Computed values

compound, symmetry, theory, CIELAB lightness L*, a* value, b* value, C* value in CIELAB color space
Y2ZrCu, #123, r²SCAN, 80, 3, 3, 4